Calculated properties

orthorhombic Ag$_{2}$SiS$_{3}$ [Cmc2$_{1}$] was studied in PET-OMat-S (machine-learned potential), where its volume equals 21.8 Å³ per atom. Within GGA-PBEsol, trigonal CsK$_{2}$At$_{3}$ [P$\bar{3}$m1] is found to have a volume of 50.4 Å³ per atom. monoclinic Ga$_{2}$Al$_{3}$BSb$_{5}$As [Cm] was studied in GGA-PBEsol, where its volume equals 25.8 Å³ per atom. Within r²SCAN, tetragonal RbNa$_{2}$NiO$_{2}$ [I4/mmm] is found to have a volume of 16.8 Å³ per atom.